Computed values

- ordered Ge0.5Si0.5C (space group R3m, #160): r2SCAN lowest optical phonon at the zone centre (negative if imaginary) 176.9 cm⁻¹, mean lattice thermal conductivity at 300 K 195.3 W/(m K), lattice thermal conductivity across the c axis at 300 K 223.2 W/(m K), lattice thermal conductivity along the c axis at 300 K 139.6 W/(m K), mean lattice thermal conductivity at 300 K with a single isotope of each element 256.0 W/(m K)
- ZrHf2O6 (space group Cm): r2SCAN (remark: doubtful: two programs disagree under PBEsol) formation energy -3.6 eV/atom
- ZnCd2CaTe4 (space group I-4, #82): LDA formation energy -0.6 eV/atom
- SnGa2Al2As2Se (space group C2, #5): optB86b-vdW electron effective mass 0.06 m_e
- GaMo6Si (space group Pm-3, #200): HSE03 calculated band gap 0.0 eV
- ordered Zr0.5Ti0.5 (space group P-3m1, #164), 2 + 2 superlattice: PET-OMat-S (machine-learned potential) volume 20 Å³/atom
- K4Cu4Se3S (space group Imm2): PET-MAD-S 1.6 (machine-learned potential) shear modulus (Hill average) 25.23 GPa, Young's modulus (Hill average) 62.24 GPa, highest zone-centre vibration of the computed cell 278.6 cm⁻¹, energy of mixing from KCuSe and KCuS in the P63/mmc structure 5.169 meV/atom, Poisson's ratio (Hill average) 0.234, longitudinal speed of sound in a polycrystal 4.269 km/s
- Pb4CdSTe4 (space group R-3m), +3% uniaxial strain along [1-100]: r²SCAN0+SOC calculated smallest direct gap 1.113 eV, energy relative to the unstrained cell 0.496 meV/atom, uniaxial stress, positive in tension 0.457 GPa
- ZnSeF (space group C2, #5): PBEsol volume 21 Å³/atom
- YLaCN2O2 (space group P3m1, #156), at 5 GPa: PBEsol lowest optical phonon at the zone centre (negative if imaginary) 103.5 cm⁻¹
- ordered ZnS0.8Te0.2 (space group I-4m2, #119): PBEsol electron effective mass 0.15 m_e
- In2Au4YLa5 (space group I4mm, #107), on the lattice of La5YAu4Ag2: r2SCAN (remark: without LO-TO splitting) highest zone-center phonon 152 cm-1
- Ir2MoMg (space group P4/mmm, #123): r2SCAN formation energy -0.4 eV/atom
- MgPb2I6 (space group C2/m): LDA electron effective mass 0.37 m_e
- AlGa3AsP3 (space group Pmm2, #25): r2SCAN (remark: without LO-TO splitting) highest zone-center phonon 426 cm-1
- MnCaF6 (space group R-3, #148), -4.5% uniaxial strain along [0001]: HSE06 (remark: doubtful: two programs disagree under PBEsol) lowest optical phonon at the zone centre (negative if imaginary) 48.31 cm⁻¹
- Au3NaK2C6 (space group C2/m, #12): CAM-B3LYP (remark: doubtful: it includes the strain energy of another functional's geometry) energy of mixing from NaAuC2 and KAuC2 in the P4/mmm structure 12.88 meV/atom
- W2TaTi (space group Pmmm, #47): r2SCAN resistivity at 300 K 16 μΩ cm
- Ga4BNP4 (space group Cm, #8): PET-OMAD-S (machine-learned potential) bulk modulus 103 GPa
- SnGeSi2O8 (space group Immm, #71): PBEsol long-wavelength refractive index (mean over directions) 1.999
- PdHf8 (space group I4/mmm, #139), at 3 GPa: r2SCAN volume 20 Å³/atom
- W4C3 (space group I4/mmm): HSE06 density of states within about 0.2 eV of the Fermi level 0.309 states/eV per atom
- Ru2Nb2CN3 (space group P2/m, #10): r2SCAN mean distance from the Ru site to its 6 nearest neighbours 2.190 Å
- CdBeSe2 (space group Cm, #8), at 1.5 GPa: PET-OMAD-S+D3(BJ) (machine-learned potential) volume 21 Å³/atom
- Hf3Cu2Zn (space group P4/mmm): HSE06 density of states within about 0.2 eV of the Fermi level 0.425 states/eV per atom, spin polarisation near the Fermi level -21.76 %, largest spin moment on one atom 0.497 μB
- ZnAu3 (space group P6_3/mmc, #194): MACE-MPA-0 (machine-learned potential) lowest optical phonon at the zone centre (negative if imaginary) 17.98 cm⁻¹
- TiSiC2 (space group P-4m2, #115): LDA elastic constant C13 146.7 GPa, elastic constant C33 312.1 GPa, elastic constant C44 47.60 GPa, Poisson's ratio (Hill average) 0.367, longitudinal speed of sound in a polycrystal 8.718 km/s, transverse speed of sound in a polycrystal 3.998 km/s
- AlNaRb2Cl6 (space group Fm-3m, #225): HSE06 lattice constant a 10.18 Å, density 2.730 g/cm³, mean distance to the nearest neighbour 2.628 Å
- VNaCl6 (space group R-3, #148): DD-PBE0 calculated smallest direct gap 2.599 eV
- ordered HgTe0.75S0.25 (space group P-43m, #215): PBEsol volume 32 Å³/atom
- LiAlSe2 (space group P-4m2): rev-vdW-DF2 (remark: without LO-TO splitting) highest zone-center phonon 449 cm-1
- carbon dioxide (space group C2, #5), -3% biaxial strain in the (001) plane, other dimensions held: r²SCAN+D3(BJ) calculated band gap 8.9 eV